According to r2SCAN, of the electrons alone, at long wavelengths, Ta2NaRbO6 (R3m) has an optical index n of 2.179 and a birefringence of 0.025.
At the r2SCAN, of the electrons alone, at long wavelengths level, BiLiS2 (Pnma) shows an optical index n of 2.592 and a birefringence of 0.568.
According to r2SCAN, of the electrons alone, at long wavelengths, Nb3K4SbO12 (R3m) has an optical index n of 2.181 and a birefringence of 0.022.
At the r2SCAN, of the electrons alone, at long wavelengths level, AcTaO4 (Cmc21) shows an optical index n of 2.127 and a birefringence of 0.067.
At the r2SCAN, of the electrons alone, at long wavelengths level, potassium iodate (R3c) shows an optical index n of 1.815 and a birefringence of 0.138. As measured, KIO3 (P1) has a refractive index of 1.8317 (at 589 nm, middle principal value).
According to r2SCAN, of the electrons alone, at long wavelengths, magnesium fluosilicate (Fm-3m) has an optical index n of 1.345 and a birefringence of 0.000.
According to r2SCAN, of the electrons alone, at long wavelengths, KBi2InO6 (R3) has an optical index n of 2.375 and a birefringence of 0.299.
According to r2SCAN, of the electrons alone, at long wavelengths, IrThSb (F-43m) has an optical index n of 4.560 and a birefringence of 0.000.
According to r2SCAN, of the electrons alone, at long wavelengths, GaLiCs2F6 (P-3m1) has an optical index n of 1.475 and a birefringence of 0.006.
At the r2SCAN, of the electrons alone, at long wavelengths level, dipotassium ditungstate (P21/c) shows an optical index n of 1.949 and a birefringence of 0.262.
At the r2SCAN, of the electrons alone, at long wavelengths level, AgSb5S8 (P-1) shows an optical index n of 3.315 and a birefringence of 0.667.
According to r2SCAN, of the electrons alone, at long wavelengths, CaSiO3 (I4/mcm) has an optical index n of 1.885 and a birefringence of 0.007. Measurements on CaSiO3 (phase not stated) find a refractive index of 1.61. Measurements on CaSiO3 (wollastonite, P-1) find a size of the birefringence of 0.014 (single crystal, at 589 nm).